{"formula": "rock-salt BeSe", "observed": "BeSe (adamantine, F-43m): band gap = 4.3 eV (300 K)", "xc": "HSE06 hybrid DFT", "computed Eg [eV]": 0.6}
{"formula": "AlHf3SnZr3", "sg": "No. 148", "xc": "DFT-LDA", "computed Eg [eV]": 0.0}
{"formula": "N5Ta4W", "sg": "No. 187", "case": "[0001] axis strained uniaxially by -1%", "xc": "LAK", "computed Eg [eV]": 0.0}
{"formula": "HfO8Si2Zr", "sg": "No. 119", "xc": "DFT (PBEsol)", "computed Eg [eV]": 4.8}
{"formula": "GaGe2SbSe5", "sg": "No. 156", "xc": "HSE06 hybrid DFT", "computed Eg [eV]": 0.3}
{"formula": "GeO8SiSn2", "sg": "No. 10", "case": "+2.25% (001) biaxial strain", "xc": "HSE06@PBE", "computed Eg [eV]": 2.6}
{"formula": "MnSe", "sg": "Cmc21", "observed": "MnSe (NaCl type, Fm-3m): band gap = 2.5 eV", "xc": "DFT (PBEsol)", "computed Eg [eV]": 1.3}
{"formula": "Al2CaPb2", "sg": "No. 164", "xc": "optB88-vdW", "computed Eg [eV]": 0.0}